Calculated properties

Task: estimate the DD-RSH-CAM result for S vacancy in InAsS4 (space group I-4).
Answer: transition level above valence band (-1/-2) 3.02 eV and transition level below conduction band (-1/-2) 0.55 eV

Task: estimate the DFT (r2SCAN) result for a hydrogen–fluorine defect pair (Hᵢ–F_O) in alpha-quartz silica (space group P3₂21).
Answer: transition level above valence band (+2/0) 2.07 eV and transition level above valence band (0/-2) 6.38 eV

Q: What does hybrid DFT (HSE06) give for a fluorine substitutional on oxygen (FO) in C₂H₅NaO₆P₂Zn (space group P2₁/c) (site 4e at 0.38 0.54 0.08)?
A: The transition level above valence band (+1/-1) is 3.92 eV and the transition level below conduction band (+1/-1) is 2.66 eV.

Q: What does DFT (r2SCAN) give for Zr on Hf's site next to interstitial H in monoclinic HfO2 (space group P21/c)?
A: The transition level above valence band (+1/-1) is 3.21 eV.

Q: What does hybrid DFT (HSE06) give for Pb on Bi's site in BiInS3 (space group Pnma)?
A: The transition level above valence band (+1/0) is 0.27 eV, the transition level below conduction band (+1/0) is 1.90 eV, the transition level above valence band (0/-1) is 0.38 eV and the transition level below conduction band (0/-1) is 1.80 eV.

Task: estimate the hybrid DFT (HSE06) result for a gallium–carbon defect pair (GaAl–CAl) in corundum (alumina) (remark: C_Al–Ga_Al(-1) has rearranged away from the named sites; C_Al–Ga_Al(-4) has rearranged away from the named sites; the host may rearrange around C_Al–Ga_Al(-4); C_Al–Ga_Al(-4) may not be converged).
Answer: transition level above valence band (-1/-4) 6.02 eV and transition level below conduction band (-1/-4) 2.08 eV

Q: What does hybrid DFT (HSE06) give for the hydrogen interstitial (Hᵢ) in rocksalt strontium selenide (space group Fm3̄m)?
A: The transition level above valence band (+1/-1) is 1.79 eV and the transition level below conduction band (+1/-1) is 1.28 eV.

Q: What does hybrid DFT (HSE06) give for a nitrogen substitutional on oxygen (NO) in CoBO₃ (space group R3̄c)?
A: The transition level above valence band (0/-1) is 2.73 eV and the transition level below conduction band (0/-1) is 0.53 eV.

Q: What does hybrid DFT (HSE06) give for Ge vacancy in BaGe2P2 (space group P42mc) (site 4e at 0.17 0.5 0.62)?
A: The transition level above valence band (+2/+1) is 0.32 eV, the transition level below conduction band (+2/+1) is 0.94 eV, the transition level above valence band (+1/0) is 0.35 eV and the transition level below conduction band (+1/0) is 0.90 eV.

Task: estimate the hybrid DFT (HSE06) result for a vacant sulfur site (VS) in Ga₅As₃S₃ (space group Pmm2) (site 1b at 0 0.5 0.8).
Answer: transition level above valence band (0/-1) 1.59 eV and transition level below conduction band (0/-1) 0.12 eV

Task: estimate the DD-RSH-CAM result for an aluminum substitutional on beryllium (AlBe) in Be₃ZnTe₄ (space group P4̄3m).
Answer: transition level above valence band (+1/-1) 2.55 eV and transition level below conduction band (+1/-1) 0.46 eV

Task: estimate the r²SCAN+rVV10 with HSE06 band edges result for Nd on Cu's site in Cu2MgGeTe4 (space group I-42m) (remark: further charges may be stable; 4f levels left out).
Answer: transition level above valence band (+2/+1) 0.42 eV, transition level below conduction band (+2/+1) 0.46 eV, transition level above valence band (+1/0) 0.51 eV and transition level below conduction band (+1/0) 0.37 eV

Q: What does hybrid DFT (HSE06) give for the hydrogen interstitial (Hᵢ) in lithium hexachloroniobate (LiNbCl₆) (space group R3̄) (remark: further charges may be stable; The perfect crystal gains by a distortion that a defect or a carrier set off in another calculation, so it is probably unstable at 0 K, and these numbers are for the undistorted form)?
A: The transition level above valence band (+1/0) is 2.60 eV and the transition level below conduction band (+1/0) is 0.53 eV.

Task: estimate the hybrid DFT (HSE06) result for B on Si's site next to O on C's site in 4H-SiC (space group P63mc) (remark: B_Si–O_C(-1) may not be converged; at or just beyond a band edge in HSE06).
Answer: transition level above valence band (0/-1) 3.23 eV and transition level below conduction band (0/-1) -0.09 eV

Q: What does hybrid DFT (HSE06) give for the hydrogen interstitial (Hᵢ) in CuYSe₂ (space group C2/m)?
A: The transition level above valence band (+1/-1) is 0.91 eV and the transition level below conduction band (+1/-1) is 1.06 eV.

Q: What does DD-RSH-CAM give for a vacant oxygen site (VO) in AgC₃O₅N₅ (space group P2₁/c) (site 4e at 0.1 0.66 0.47)?
A: The transition level above valence band (+1/0) is 1.24 eV and the transition level below conduction band (+1/0) is 3.28 eV.